At the r²SCAN level, BaSi6N8 (space group Imm2, orthorhombic) shows a maximum squared thickness-shear coupling factor of 1.5 %, a maximum e_31,f of 0.56 C/m² and an energy-harvesting figure of merit FOM_max of 3.4 GPa.
At the r²SCAN level, ZnGaON (space group Pmc2_1, orthorhombic) shows a maximum squared thickness-shear coupling factor of 5.7 %, a maximum e_31,f of 0.85 C/m² and an energy-harvesting figure of merit FOM_max of 8.0 GPa.
According to r²SCAN, triclinic bikitaite (LiAlSi2O6·H2O) has a maximum squared thickness-shear coupling factor of 2.5 %, a maximum e_31,f of 0.24 C/m² and an energy-harvesting figure of merit FOM_max of 1.2 GPa.
At the r²SCAN level, Al2O3 (space group Pna21) shows a maximum squared thickness-shear coupling factor of 1.9 %, a maximum e_31,f of 0.68 C/m² and an energy-harvesting figure of merit FOM_max of 4.5 GPa.
At the r²SCAN level, Zn2VIO7 (space group Pc) shows a maximum squared thickness-shear coupling factor of 8.8 %, a maximum e_31,f of 0.65 C/m² and an energy-harvesting figure of merit FOM_max of 2.8 GPa.
According to r2SCAN+rVV10 and r2SCAN, YInSe3 (space group P3m1, trigonal) has a maximum squared thickness-shear coupling factor of 4.2 %, a maximum e_31,f of 0.19 C/m² and an energy-harvesting figure of merit FOM_max of 0.32 GPa.
According to r2SCAN+rVV10 and r2SCAN, Al2Te3 (aluminium telluride) (space group Cc, monoclinic) has a maximum squared thickness-shear coupling factor of 0.5 %, a maximum e_31,f of 0.11 C/m² and an energy-harvesting figure of merit FOM_max of 0.16 GPa.
According to r2SCAN+U and HSE06, Mg2MnSbO6 (space group P1, triclinic) has a maximum squared thickness-shear coupling factor of 2.6 %, a maximum e_31,f of 0.62 C/m² and an energy-harvesting figure of merit FOM_max of 3.3 GPa.
According to r2SCAN+rVV10 and r2SCAN, AgIn3P2Te2 (space group P-4m2) has a maximum squared thickness-shear coupling factor of 0.1 %, a maximum e_31,f of 0.09 C/m² and an energy-harvesting figure of merit FOM_max of 0.1 GPa.
According to r²SCAN, AgCuIn2S4 (space group I-4, tetragonal) has a maximum squared thickness-shear coupling factor of 2.8 %, a maximum e_31,f of 0.32 C/m² and an energy-harvesting figure of merit FOM_max of 1.0 GPa.
At the r2SCAN+U and HSE06 level, WOF3 (space group P2_12_12_1, orthorhombic) shows a maximum squared thickness-shear coupling factor of 0.3 %, a maximum e_31,f of 0.11 C/m² and an energy-harvesting figure of merit FOM_max of 0.13 GPa.
At the r²SCAN level, Te2O5 (space group P21) shows a maximum squared thickness-shear coupling factor of 17.2 %, a maximum e_31,f of 1.10 C/m² and an energy-harvesting figure of merit FOM_max of 9.3 GPa.
At the r²SCAN level, Al4CO4 (space group Cmc21) shows a maximum squared thickness-shear coupling factor of 2.1 %, a maximum e_31,f of 0.46 C/m² and an energy-harvesting figure of merit FOM_max of 3.9 GPa.
At the r²SCAN level, LaY3Sc4O12 (space group Pm, monoclinic) shows a maximum squared thickness-shear coupling factor of 0.4 %, a maximum e_31,f of 0.29 C/m² and an energy-harvesting figure of merit FOM_max of 0.3 GPa.
According to r²SCAN, Ca3SiO5 (space group P63mc) has a maximum squared thickness-shear coupling factor of 7.1 %, a maximum e_31,f of 1.02 C/m² and an energy-harvesting figure of merit FOM_max of 8.2 GPa.
At the r²SCAN level, Li2TaNbO6 (space group P4mm, tetragonal) shows a maximum squared thickness-shear coupling factor of 11.6 %, a maximum e_31,f of 1.20 C/m² and an energy-harvesting figure of merit FOM_max of 9.1 GPa.
According to r²SCAN, GeO2 (germania) (space group Ama2, orthorhombic) has a maximum squared thickness-shear coupling factor of 6.3 %, a maximum e_31,f of 0.24 C/m² and an energy-harvesting figure of merit FOM_max of 1.3 GPa.
According to r²SCAN, MgHgS2 (space group R3m, rhombohedral) has a maximum squared thickness-shear coupling factor of 6.7 %, a maximum e_31,f of 0.59 C/m² and an energy-harvesting figure of merit FOM_max of 3.0 GPa.
At the r²SCAN level, Cu3VSeS3 (space group R3m, rhombohedral) shows a maximum squared thickness-shear coupling factor of 0.9 %, a maximum e_31,f of 0.15 C/m² and an energy-harvesting figure of merit FOM_max of 0.36 GPa.
According to r²SCAN, CaSO4 (calcium sulphate) (space group P6_422, hexagonal) has a maximum squared thickness-shear coupling factor of 0.0 %, a maximum e_31,f of 0.03 C/m² and an energy-harvesting figure of merit FOM_max of 0.02 GPa.
At the r²SCAN level, Cu2InAlSe4 (space group I-4, tetragonal) shows a maximum squared thickness-shear coupling factor of 0.4 %, a maximum e_31,f of 0.13 C/m² and an energy-harvesting figure of merit FOM_max of 0.2 GPa.
At the r2SCAN+rVV10 and r2SCAN level, ZnAl2Te4 (space group I-4) shows a maximum squared thickness-shear coupling factor of 0.2 %, a maximum e_31,f of 0.08 C/m² and an energy-harvesting figure of merit FOM_max of 0.1 GPa.
According to r²SCAN, HfZr2Pt4Sb4 (space group I-42m, tetragonal) has a maximum squared thickness-shear coupling factor of 0.0 %, a maximum e_31,f of 0.06 C/m² and an energy-harvesting figure of merit FOM_max of 0.02 GPa.
At the r²SCAN level, Ag2SO4 (silver sulphate) (space group I-42m, tetragonal) shows a maximum squared thickness-shear coupling factor of 4.5 %, a maximum e_31,f of 0.16 C/m² and an energy-harvesting figure of merit FOM_max of 0.32 GPa.